[DD-r2SCAN] bixbyite diindium trioxide, Nᵢ, in its lowest form at each charge (remark: not checked against measurements): E(3+/2+) - E_VBM = 1.20 eV, ∂(ε(+3/+2) − E_VBM)/∂P = -29 meV/GPa, pressure coefficient of the energy separation from the (+3/+2) level up to the CBM = 65 meV/GPa
[HSE06 on r2SCAN+rVV10 geometries] polar o-HfO₂ with 37.5% of the cations replaced by Ce, stress-free, one quasi-random Hf20Ce12O64 cell, lowest unconstrained path found for polarization reversal in 32 formula units (remark: the polar phase is strongly distorted): calculated energy gap (at the transition state) = 3.73 eV
[r2SCAN+rVV10 on r2SCAN geometries] cubic copper (Fm-3m), brittle cleavage on a (111) plane containing an interstitial hydrogen layer, 9.04 H per nm² or 1 per 2 primitive cells of the plane, neutral cell, cut between atomic planes 2.06 Å apart (remark: not checked against measurements): relaxed cleavage energy (sum over both faces) = 2.63 J m-2
[B2GP-PLYP-D3(BJ)//ωB97X-D3(BJ)] formation of the BF⁺/OH⁻ ion pair in electron collisions with free BF(OH) molecules (remark: not checked against measurements): E_th (thermochemical, 0 K) = 13.24 eV
[r2SCAN+rVV10//rev-vdW-DF2] reaction CH₃CH(a) → CH₂CH(a) + H(a) on RhSi(011) in the MnP structure with Si termination (axes b < a < c) (remark: the same calculation in rev-vdW-DF2 missed its lab check): E_a from the adsorbed reactant = 0.95 eV
[RPBE-D3//r2SCAN+rVV10] SiMe2Cl2 adsorbed on hydroxylated monoclinic ZrO2(-111), with 4.5 bridging OH per nm², coverage 0.75 per nm², reacted: split into SiC2H6Cl (on O) and Cl (on Zr), 1 Si-Cl bond opened (remark: not checked against measurements; other products may be lower): reactive adsorption energy from the gas (negative if exothermic) = -1.81 eV
[RPBE on r2SCAN+rVV10 geometries] one Rh atom on free-standing monolayer GaS with one S vacancy in the upper face (remark: not checked against measurements; a trap on the path costs more to leave; from below, a trap on the path costs more to leave; leaving the opening costs more): through-layer migration barrier for an atom landing on the upper face, relative to its landing site = 2.17 eV, through-sheet diffusion barrier from below, starting at the landing site = 0.34 eV
[DFT (r2SCAN)] amorphous In-Ga-Zn oxide (In:Ga:Zn = 2:1:1), O atom (bonded to 3 In and 1 Ga; 2.92 Å from the defect) at an O vacancy (charge +2; the missing O was bonded to 2 In and 1 Ga; nearest metals In at 2.2 Å, Ga at 2.9 Å, Zn at 3.2 Å, In at 3.4 Å and Ga at 3.8 Å) (remark: such values missed their lab check; a learned potential made the glass): nuclear quadrupole coupling constant C_Q of ¹⁷O = -2.71 MHz, electric field gradient asymmetry parameter = 0.63
[ωB97M(2)//PBE0-D3(BJ)] gas-phase reaction As(NEt2)3 + H2O → As(NEt2)2(OH) + HNEt2 (remark: not checked against measurements; the barrier from the reactants' complex may be much higher): ΔH‡ (298 K), one step, relative to separated reactants = 69.1 kJ mol⁻¹
[PBEsol (partly with r2SCAN force constants) + T-matrix and Boltzmann transport] rutile germanium(IV) oxide, F_O, charge +1, no free-carrier scattering, 1e20 defects/cm³, averaged over directions (remark: the same calculation in r2SCAN missed its lab check on dopants that give free carriers; the defect's scattering is probably a little low): κ_L at 200 K = 67.9 W/m·K, κ_L at 400 K = 29.3 W/m·K, κ_L at 600 K = 18.7 W/m·K
[PBE0-D3(BJ)//ωB97X-D3(BJ)] the gas-phase dissociative electron attachment e⁻ + MgCl(SH) → Mg(SH) + Cl⁻ (remark: not checked against measurements): E_th (thermochemical, 0 K) = 1.11 eV
[DFT (r2SCAN)] Sn at the Σ11 (332)[1-10] symmetric tilt grain boundary in bcc Mo, one solute atom per 0.93 nm² (remark: this method missed its lab check): solute binding energy at the most stable site relative to a substitutional site in bulk Mo, negative if bound = -0.74 eV
[ωB97M-V//r2SCAN+rVV10] PH₃ adsorbed on hydroxylated monoclinic HfO₂(-111), with 2.3 terminal OH, 2.3 bridging OH and 2.3 H₂O per nm², coverage 0.76 per nm², intact (remark: not checked against measurements): adsorption energy E_ads (negative = exothermic) = -0.64 eV
[scalar-relativistic LDA] free pair of neutral yttrium and niobium atoms, lowest electronic state found, spin-unrestricted (remark: unlike r2SCAN's): 2M_S at R = 1.8 Å = 2
[ωB97M-V/SMD//B3LYP-D4] peracetic acid (PAA) oxidation of the Si–Si bond of the Si model cluster SiH₂(OH)–SiH₂F in aqueous solution, 3 further explicit waters, etchant at 1 mol/L, multistep oxidation (remark: this method missed its lab check): E_elec(RC) rel. to isolated reactants = -49.4 kJ mol⁻¹, electronic energy of the first transition structure (Si–O formation accompanied by H transfer) measured from the reactants at infinite separation = -27.2 kJ mol⁻¹, electronic energy of the intermediate relative to the separated reactants (with the bond whole) = -33.1 kJ/mol, electronic energy of the second transition state relative to the separated reactants (Si-O forms, Si-Si breaks and O-O breaks) = -1.4 kJ/mol, E_elec(PC) rel. to isolated reactants = -629.4 kJ mol⁻¹
[LC-ωPBE-D3(BJ)/SMD//B3LYP-D4] Ge–Si bond cleavage in Ge(OH)₃-SiH₃ (a cluster model of SiGe) by HF₂⁻ in aqueous solution, 3 further explicit waters, etchant at 1 mol/L, associative path (remark: this method missed its lab check; ωB97M-V's barriers for Ge and SiGe are far above those from measured etch rates): Gibbs free energy barrier at 25 °C (largest rise from the reactants or any preceding minimum) = 168.2 kJ mol⁻¹, log10 of the per-bond transition state theory rate in s⁻¹ at 25 °C in 1 M etchant = -16.7
[DFT (r2SCAN)] a-InGaZnO₄ (cooling rate 3 K/ps), Zn atom (bonded to 4 O; 3.97 Å from the defect) at an O vacancy (charge 0; the missing O was bonded to 3 Ga; nearest metals Ga at 1.7 Å, Ga at 1.9 Å, Ga at 2.4 Å, Ga at 2.8 Å and Zn at 3.3 Å) (remark: not checked against measurements; a learned potential made the glass; with the core hole its sign may differ): Zn 1s XPS binding energy shift (initial-state approximation) referenced to the mean of all Zn sites in the defect-free film = 0.51 eV, initial-state Zn 1s core-level binding energy shift relative to the same atom in the defect-free structure = 0.17 eV
[B2GP-PLYP-D3(BJ)//ωB97X-D3(BJ)] reaction GaH(NH₂)(g) + e⁻ → GaH(g) + NH₂⁺(g) + 2e⁻ (remark: not checked against measurements): E_th (thermochemical, 0 K) = 13.30 eV
[DFT (r2SCAN)] wurtzite Al₀.₆₇Sc₀.₃₃N alloyed with Ga at 16.7% of the cation sites, (0001) film at 0% biaxial strain, one quasi-random Al24Sc16Ga8N48 cell (remark: the same calculation in r2SCAN+rVV10 missed its lab check): electromechanical coupling coefficient k_t² = 16.4 %
[optB88-vdW//rev-vdW-DF2] CH₂NH/C54-TiSi₂(111) (Si-terminated) (remark: the same calculation in rev-vdW-DF2 missed its lab check): E_ads (negative if bound) = -1.72 eV, energy of formation from CH₄(g), NH₃(g) and H₂(g) = 0.63 eV
[DFT (r2SCAN)] Cu interstitial in a-Zr₂Al₂O₇, charge 0, mean over cells' lowest sites (remark: not checked against measurements; a learned potential made the glass; charge or spin leaves the guest in some cells; the glass settled further in some cells): incorporation energy with respect to bulk Cu = 2.42 eV, insertion energy relative to an isolated Cu atom = -1.47 eV
[B2GP-PLYP-D3(BJ)//ωB97X-D3(BJ)] the gas-phase dissociative ionization e⁻ + MoO2Cl → MoOCl⁺ + O + 2 e⁻ (remark: not checked against measurements): E_th (thermochemical, 0 K) = 14.70 eV
[r2SCAN molecular dynamics] rearranged form of amorphous SiO2 with OH, recoil ejection of OH from the surface, kick along the outward normal to the group OH as a whole, which has 1 O-Si bond to the surface and whose O lies 0.31 Å below the highest atom, 1.45 nm² cell at 0 K (remark: not checked against measurements; a learned potential made the glass): estimated outward kinetic energy E_k retained by OH after ejection by a recoil of 7.304 eV = 0.28 eV, estimated outward kinetic energy E_k retained by OH after ejection by a recoil of 8.781 eV = 1.98 eV
[r2SCAN+rVV10] a-Si₂N₂O with NH₂, OH and NH surface densities of 1.7, 3.4 and 3.4 nm⁻², reaction N-H* + PH2(tBu) → N-PH(tBu)* + H2 (PH2(tBu) = (tert-butyl)phosphine), 1.18 nm² cell (remark: one patch of a glass that a learned potential made; the slab has a lower form): H-H separation at the saddle point (bond formed in the reaction) = 1.75 Å, d_TS(P–N) of the bond formed in the reaction = 1.88 Å, N–H separation at the saddle point for the bond that breaks = 1.04 Å, P–H separation at the saddle point for the bond that breaks = 2.01 Å, lower bound on the saddle-point imaginary frequency = 283 cm-1